Calculated properties

crystal & symmetry & case & method & average DOS within approximately ±0.2 eV of the Fermi level [states/eV per atom] \\
\hline
orthorhombic NiCuAl intermetallic & No. 44 & (010) face, 8.3 Å thick & GGA-PBE & 0.509 \\